{"formula": "SnAsSe3", "case": "In at the Sn position in a sheet, on 1 of 6 sublattice sites", "xc": "DFT-PBEsol", "calculated gap between filled and empty levels [eV]": 0.000}
{"formula": "monoclinic W2Mo2S5Te3", "sg": "Cm, no. 8", "case": "sheet, 1-layer slab", "xc": "PBE+D3(BJ)", "calculated smallest direct gap [eV]": 1.556}
{"formula": "cubic K2TaNbO6", "sg": "Fm-3m, no. 225", "case": "neutral vacant Ta site, 40-atom supercell, referenced to the pure elements", "xc": "DFT (r2SCAN)", "formation energy [eV]": 19.0}
{"formula": "monoclinic Sn2Si3Ge5C10", "sg": "C2, no. 5", "xc": "MACE-MPA-0 (machine-learned potential)", "volume [Å³ per atom]": 13}